Simulation summary

## a-SiO2 with an OH site density of 4.1 sites/nm², Mo(C6H6)2 adsorbed on a full inhibitor layer of (dimethylamino)trimethylsilane (bound by SiMe3(NMe2) + H* → SiC3H9* + C2H7N; 2.8 per nm²), 1.45 nm² surface unit cell, gas-phase pressure of 10 Pa
transition-state theory on r2SCAN+rVV10 results
remark: not checked against measurements; a structure isn't fully relaxed; one patch of a glass that a learned potential made; the slab has a lower form; with estimated vibrations
log10 θeq of the intact molecule at 250 °C, neglecting reactions: -7.6